- monoclinic HfSeS (P2/m, #10): a learned potential, which relaxed it where DFT didn't volume from machine-learning force field relaxation without DFT refinement 31.11 Å³ per atom, MLIP formation energy of the MLIP-relaxed structure -1.602 eV per atom, energy above hull (E_hull) from relaxation with only a machine learning interatomic potential 73 meV/atom
- tetragonal ScZrV2Ge2 (P4mm, #99): a learned potential, which relaxed it where DFT didn't volume from machine-learning force field relaxation without DFT refinement 16.86 Å³ per atom, MLIP formation energy of the MLIP-relaxed structure -0.682 eV per atom, energy above hull (E_hull) from relaxation with only a machine learning interatomic potential 14 meV/atom
- rhombohedral KNi2MnO6 (R-3, #148): a learned potential, which relaxed it where DFT didn't volume from machine-learning force field relaxation without DFT refinement 13.18 Å³ per atom, MLIP formation energy of the MLIP-relaxed structure -1.422 eV per atom, energy above hull (E_hull) from relaxation with only a machine learning interatomic potential 3 meV/atom
- ZnTa2O6 (P-31m): a learned potential, which relaxed it where DFT didn't volume from machine-learning force field relaxation without DFT refinement 11.49 Å³ per atom, MLIP formation energy of the MLIP-relaxed structure -2.742 eV per atom, energy above hull (E_hull) from relaxation with only a machine learning interatomic potential 92 meV/atom